Computed values

At the DD-PBE0 level, a peroxide defect (q = +2) formed by hole self-trapping in amorphous In-Zn oxide with In:Zn = 1:5 (Fermi level at the conduction band minimum, against the perfect film) (remark: a learned potential made the glass; not checked against measurements, and a related check on crystals missed) shows a standard deviation over sites at the top of the valence band of the formation energy (charge +2) of 0.39 eV.

At the r2SCAN-D4//ωB97X-D3(BJ) level, the gas-phase dissociative ionization e⁻ + CuCl(SMe2) → Cu(SMe2) + Cl⁺ + 2 e⁻ (remark: not checked against measurements) shows a 0 K thermochemical threshold energy of 18.06 eV.

At the r²SCAN level, a Zn atom (bonded to 4 O; 4.00 Å from the defect) at an O vacancy (charge +2; the missing O was bonded to 2 In and 1 Zn; nearest metals In at 2.2 Å, In at 2.4 Å, Zn at 2.6 Å, Zn at 3.7 Å and Zn at 3.7 Å) in amorphous InGaZnO4 of low density (5.53 g/cm³) (remark: not checked against measurements; a learned potential made the glass; without the cell's charged background, about 0.2 eV higher per unit of positive charge; with the core hole its sign may differ) shows an initial-state ΔBE(Zn 1s) vs. the Zn mean in the defect-free film of 0.20 eV and a Zn 1s binding energy shift without final-state effects, relative to the same atom in the absence of the defect of 0.02 eV.

At the ωB97M-V/SMD//B3LYP-D4 level, the aqueous etch step in which water, assisted by H3PO4, cleaves the Si-Si bond of the Si cluster model Si(SiH3)2(OH)-SiH3 (explicit solvation by 3 extra waters, 1 molar etchant, direct channel, not via an adduct) (remark: this method missed its lab check; the change with temperature is unreliable) shows a ΔG‡(80 °C, largest rise from reactants or any earlier minimum) of 136.3 kJ/mol, a log10 of the pseudo-first-order Eyring rate constant per bond in s⁻¹ at 80 °C and 1 mol/L etchant of -7.3, a ΔG‡(160 °C, largest rise from reactants or any earlier minimum) of 153.4 kJ/mol and a log10 of the pseudo-first-order Eyring rate constant per bond in s⁻¹ at 160 °C and 1 mol/L etchant of -5.5.

At the transition-state theory on r2SCAN+rVV10 level, MoO2Cl2 adsorbed on a full inhibitor layer of aniline (bound by aniline + OH* → C6H6N* + H2O; 2.7 per nm²), less one molecule per cell, on amorphous TiO2 with 4.1 OH per nm² (1.46 nm² cell) (remark: not checked against measurements; one patch of a glass that a learned potential made; with estimated vibrations) shows an Arrhenius activation energy Ea,des for desorption of the intact molecule, T = 400 °C of 1.43 eV, a log10(A_des / s⁻¹) for molecular desorption at 400 °C of 17.9, a decadic logarithm of the molecular desorption rate constant in s⁻¹ at 250 °C of 4.1, a decadic logarithm of the molecular desorption rate constant in s⁻¹ at 400 °C of 7.2 and a decadic logarithm of the molecular desorption rate constant in s⁻¹ at 550 °C of 9.1.

At the r²SCAN level, cleavage through a sheet of Be on Ru sites in the (0001) plane of Ru (P63/mmc) (3.95 Be per nm² or 1 per 4 primitive cells of the plane, neutral cell, cut between atomic planes 2.13 Å apart) (remark: not checked against measurements) shows a Griffith work of fracture after relaxation (both fracture surfaces together) of 5.23 J/m².

According to PBEsol ΔSCF on r2SCAN+rVV10 geometries, a surface Ir atom (bonded to 9 Ir, and to C of the adsorbate; 1.2 Å below the adsorbate-free surface's top heavy atom) beside intact adsorbed aniline on Ir(111)-(2×2)-O (θ = 1/4, fcc sites) (adsorbate coverage of 0.98 per nm²) (remark: its lab check passed, but had no case like this; a bond of the surface opens) has an Ir 4f7/2 binding energy (referenced to the Fermi level, calibrated to one measured line) of 60.40 eV and a binding energy offset of the iridium 4f7/2 photoemission peak from the substrate's own peak of -0.41 eV.

At the scalar-relativistic PBE0 level, a neutral F atom interacting with a neutral Mn atom in vacuum (lowest-lying state found, classical elastic scattering, repulsive part of the interaction, vs. relative kinetic energy) (remark: not checked against measurements) shows a σm at 100 eV of 2.19 Å², a σm at 300 eV of 1.23 Å², a σm at 1000 eV of 0.618 Å² and a σm at 3000 eV of 0.271 Å².

At the scalar-relativistic PBE0 level, a neutral Co atom interacting with a neutral Cu atom in vacuum (lowest potential curve found, separated-atom asymptote set to zero) (remark: not checked against measurements) shows a V(r = 0.6 Å) of 630.7 eV, a V(r = 0.7 Å) of 359.9 eV, a V(r = 0.8 Å) of 217.5 eV, a V(r = 0.9 Å) of 131.7 eV, a V(r = 1 Å) of 79.53 eV and a V(r = 1.1 Å) of 48.49 eV.

According to HSE, missing O atom with 2 H atoms added, near the boundary of amorphous HfO2 on amorphous InGaZnO4 (depth in a-HfO2 = 5.7 Å, relative to interface 1) (remark: one site in one model; a lower structure may be missing; not checked against measurements) has a total detachment energy of 2 H to free atoms at unchanged charge state +2 of 4.56 eV.

At the harmonic transition-state theory on r2SCAN+rVV10//rev-vdW-DF2 level, the reaction AlI* → Al* + I* on Al-terminated θ-CuAl2(001) (remark: the same calculation in rev-vdW-DF2 missed its lab check on barriers) shows a base-10 logarithm of the forward reaction rate constant in s⁻¹ at 200 °C of 10.5, a base-10 logarithm of the forward reaction rate constant in s⁻¹ at 300 °C of 10.8, a base-10 logarithm of the forward reaction rate constant in s⁻¹ at 400 °C of 11.0, a log10 of the reverse rate constant in s⁻¹ at 300 °C, per site at unit coverages of 7.7 and a log10 of the reactive sticking probability at 300 °C of 0.0.

At the GGA-PBEsol level, Y-doped wurtzite Al0.67Sc0.33N with Y on 16.7% of cation sites ((0001) film, in-plane biaxial strain +1%, a single quasi-random Al24Sc16Y8N48 configuration) (remark: not checked against measurements) shows a κ⊥ (static, perpendicular to c, fixed strain) of 11.39 and an ε∥(0) for E ∥ c at fixed strain of 18.89.

According to rev-vdW-DF2//r2SCAN+rVV10, the reaction O-H* + HfCl4 → O-HfCl3* + HCl at a full inhibitor layer of 3-hexyne (bound by hexyne + H* → C6H11*; 2.7 per nm²), less one molecule per cell, on a-MoO3 surface (4.1 OH nm⁻²) representing the native oxide of molybdenum (A = 1.46 nm² per cell) (remark: not checked against measurements; a surface atom is drawn up, over an unknown barrier; one patch of a glass that a learned potential made) has a reaction energy including product desorption, relative to the separated reactants of 0.07 eV.

At the HSE06 on r2SCAN+rVV10 geometries level, antipolar orthorhombic (Pbca) ZrO2 co-doped with 3.12 cat.% Y and 3.12 cat.% Ta (zero stress, one Zr30YTaO64 special quasirandom structure (SQS)) (remark: not checked against measurements) shows an energy difference from the polar Pca2_1 phase, E − E(Pca2_1) of -7.6 meV per formula unit.

According to PBE0-D3(BJ)//ωB97X-D3(BJ), CrOBr2⁻ formation by electron attachment to gas-phase CrO2Br2 with loss of a neutral oxygen atom (remark: not checked against measurements; the double hybrid and the other functionals disagree) has a 0 K thermochemical threshold energy of 0.59 eV.

According to r2SCAN+rVV10, the reaction CoCl2(CO)* + CO(g) → CoCl2(CO)2* at the added Co atom (originally bonded to 3 Co) on (0001) surface of cobalt with one adatom (surface area of 1.31 nm² per cell) (remark: not checked against measurements; a state may be metastable) has a reaction energy of the ligand's uptake of -1.43 eV.

According to RPBE//rev-vdW-DF2, the reaction Ni(Cp)* → Ni(cyclo[CCHCHCHCH])* + H* on Al/Ni-terminated NiAl(110) precovered with 1.8 Ni(Cp) per nm² (in-plane cell area 1.64 nm²) (remark: the clean surface's cell may differ in width) has a change in apparent activation energy relative to the clean surface, both measured from the gas phase of 0.26 eV.

At the transition-state theory on HSE06-D3(BJ)//r2SCAN+rVV10 level, MoOF4 adsorbed on hydroxylated monoclinic ZrO2(-111), with 4.5 bridging OH per nm² (1.33 nm² cell) (remark: not checked against measurements; includes a rearrangement of the surface) shows an Arrhenius activation energy Ea,des for desorption of the intact molecule, T = 250 °C of 3.06 eV, a decadic logarithm of the molecular desorption rate constant in s⁻¹ at 150 °C of -18.1, a decadic logarithm of the molecular desorption rate constant in s⁻¹ at 250 °C of -11.1, a decadic logarithm of the molecular desorption rate constant in s⁻¹ at 350 °C of -6.4 and a decadic logarithm of the molecular desorption rate constant in s⁻¹ at 450 °C of -3.0.

At the GGA-PBEsol level, Sc-doped wurtzite AlN with Sc on 25% of cation sites (ε = +2% (biaxial), (0001) film, Al36Sc12N48 SQS supercell, collective wurtzite-to-wurtzite inversion via the layered-hexagonal geometry) shows a spontaneous polarization Ps (half the switched charge along c) of 101.3 μC cm⁻².

At the GGA-PBEsol level, a 4-atom Ti cluster on bare WC(0001), ending in W (lowest form found, unreacted with the surface) (remark: the same calculation in r2SCAN+rVV10 missed its lab check) shows a binding energy per atom relative to isolated adatoms (positive = bound) of 0.48 eV, a dissociation energy for loss of one atom as an isolated adatom of 0.69 eV, an E_f/atom, referenced to the bulk metal of 0.18 eV, a cohesive energy per atom of the adsorbed cluster, including its bonding to the surface, vs. free atoms (positive = bound) of 5.65 eV and an energy cost of dividing into two surface-bound clusters with 2 and 2 atoms of 1.49 eV.

According to r2SCAN+rVV10, a slab of Pca2_1 Hf0.5Zr0.5O2(001) in contact on both sides with the Si face of short-circuited WSi2(001) electrodes (8 cation planes thick, ordered alloy, tetragonal WSi2 strained to fit the film, abrupt single-domain model, polarization counted from cubic fluorite, polarized from bottom to top, with one O moved from the film's outermost layer into the electrode at the top interface, one per 53 Å², neutral cell, planes counted from the interface that the polarization points away from) (remark: not checked against measurements) has an average cation Bader charge in cation layer 7 of 2.66 e and an average cation Bader charge in cation layer 8 of 2.26 e.

According to r2SCAN+rVV10, wurtzite AlN co-doped with Li (8.33% of cation sites) and Hf (16.7% of cation sites) (0 GPa, Al36Hf8Li4N48 quasirandom supercell, single configuration, one polar domain) has an e33 (clamped-ion) of -0.46 C m⁻², an ionic contribution to the piezoelectric coefficient e33 of 2.84 C m⁻² and a clamped-ion C33 of 417 GPa.

According to HSE, a magnesium-on-titanium substitution in tetragonal strontium titanium trioxide (I4/mcm, No. 140) (charge -1, spin 1/2, about C1 symmetry, nucleus: O with 2 Ti at 1.98 to 2.11 Å and 3 Sr at 2.68 to 2.79 Å, 2.38 Å from the atom with the most spin) (remark: this charge is never the stable one; some of the distortion may be the host's own) has a Fermi contact hyperfine coupling a_iso of ¹⁷O of -44.8 MHz, an anisotropic part b of the ¹⁷O hyperfine interaction (A∥ = a_iso + 2b) of -68.0 MHz, a CQ(¹⁷O) of -7.37 MHz, an asymmetry parameter η of 0.31, a site spin magnetisation (Voronoi-cell integration) of 0.430 electrons and a l = 0 projected spin population in the atom's PAW sphere of 0.009 electrons.

At the rev-vdW-DF2 on r2SCAN+rVV10 geometries level, the reaction Si-O + HF → Si-F + H-O of one molecule with one Si-O bond in amorphous SiO2 of ordinary density, built by bond switching (mean over 3 typical bonds) (remark: barely checked against measurements; the glass is a bond-switching model; probably about 0.2 eV too low, to judge by coupled cluster on molecules) shows a barrier height ΔE‡ relative to the infinitely separated molecule and glass of 1.14 eV and a barrier to reaction from the molecule's energetically most favourable state beside the bond of 1.44 eV.

According to ωB97M-V//ωB97X-D3(BJ), IrCl3⁺ formation from gas-phase IrFCl3 (e⁻ + IrFCl3 → IrCl3⁺ + F + 2e⁻) (remark: not checked against measurements; a ground state's spin is unsure) has a 0 K thermochemical threshold energy of 12.63 eV.

At the binary-encounter-Bethe (BEB) theory on Hartree-Fock orbitals with an ωB97M-V threshold level, gaseous OsOF3 (name: trifluorooxoosmium) (remark: not checked against measurements; Hartree-Fock's electronic state may differ from DFT's) shows a total electron-impact ionization cross section at the peak of 7.71 Å² and an energy of the electron-impact ionisation cross-section maximum of 116 eV.

At the HSE06 on r2SCAN+rVV10 geometries level, monoclinic P21/c ZrO2 with 3.12% cation-site Mg doping and 1.56% of O sites vacant for charge compensation (+3% biaxial strain relative to the polar phase's (111) plane, lowest-energy orientation for this phase, one Zr31MgO63 SQS cell) (remark: not checked against measurements; the polar phase is strongly distorted) shows a HOMO energy relative to the polar Pca2_1 film, anion-aligned of -0.17 eV and an E_CBM − E_CBM(polar Pca21 film), aligned at the anions of -0.18 eV.

According to PBE0-D3(BJ)/SMD//B3LYP-D4 with no outer waters, the aqueous conversion of [Y(C6H5O7)(H2O)5] (dodecahedral, singlet, ligand bound by 1 alcohol OH and 2 carboxyl O, protonated at coordinated alcohol O) to [Y(C6H5O7)(H2O)4] (capped trigonal prismatic, singlet, ligand bound by 1 alcohol OH and 2 carboxyl O, protonated at coordinated alcohol O) (balanced by liquid water; ligand, in any protonation state: citrate) (remark: not checked against measurements) has a standard Gibbs free energy change at 25 °C of 8.3 kJ/mol.

At the r2SCAN+rVV10 level, the reaction Si-O + HF → Si-F + H-O of one molecule with one Si-O bond in amorphous Al2SiO5 (at one 1.63 Å bond picked as typical, with the attacked Si bonded to 4 O, and the leaving O to 2 Si at an angle of 170° to the bond, with the molecule beside it, before it reacts) (remark: a learned potential made the glass; other bonds change too) shows a distance between the attacked Si and the leaving O of 1.70 angstrom, a distance of the molecule's fluorine atom from the attacked silicon atom of 3.51 angstrom, a F(molecule)–H(transferred) distance of 1.04 angstrom and a distance of the transferred hydrogen atom from the leaving oxygen atom of 1.37 angstrom.

At the GGA-PBEsol level, Al at the Cu(111)/TaN(0001) coincidence interface with Ta-terminated WC-type TaN (solute coverage 1 atom per 0.66 nm², 4:3 coincidence cell, 30° rotation, TaN strained -0.6% and -0.6%) (remark: not checked against measurements; an idealized interface, with no sites tried inside the TaN) shows an energy change on moving the solute from a substitutional site in bulk Cu to the most stable segregation site of -0.10 eV.

At the B3LYP-D4/C-PCM level, the transition state in the aqueous oxidation of the Si-Si bond of Si(OSiH3)3-SiH3 (a cluster model of silicon under its native oxide) by H2O2 (3 further explicit waters, etchant at 1 mol/L, one-step oxidation; at this point: 2 Si-O bonds form, Si-Si breaks, O-O breaks and 4 H transfers) shows a length of the Si–Si bond to the leaving group of 2.456 angstrom, a magnitude of the imaginary wavenumber of 490 cm-1, an incipient Si–O bond length of 1.737 angstrom and an angle of the bond being formed to the leaving-group bond of 71 °.

According to RPBE-D3//r2SCAN+rVV10, SO2Cl2-adsorbed hydroxylated α-Al2O3 (0001) surface, 15.3 bridging OH groups/nm² (not dissociated, surface concentration 0.73E14 cm-2) (remark: not checked against measurements) has an adsorption energy E_ads (negative = exothermic) of -0.50 eV.